Calculated properties

We ran HSE06 on Br1 Cl1 H4 Mn1 O2 in Cm, No. 8 (remark: doubtful: it includes the strain energy of another functional's geometry) and found that its enthalpy of mixing ΔH$_{mix}$ from the C2/m end members H$_4$MnO$_2$Cl$_2$ and H$_4$MnO$_2$Br$_2$ is 2.942 meV atom⁻¹.